DFT results

| crystal | system | theory | remark | isotropic ¹⁴N hyperfine coupling a [MHz] | axial ¹⁴N hyperfine coupling b (A∥ = a + 2b) [MHz] |
|---|---|---|---|---|---|
| β-silicon nitride | pair made of a C-for-Si substitution and the O interstitial, charge -1, spin 1/2, about C1 symmetry, nucleus: N with 3 Si at 1.72 to 1.76 Å, 2.92 Å from the atom with the most spin | r2SCAN on HSE06 geometries | this charge is never the stable one; in a test radical the isotropic part was over 25% off the all-electron value | 4.24 | 3.21 |